Computed values

[r2SCAN] BaAg2MgV2O8 (P-3): distance to the next valence band = 0.00 eV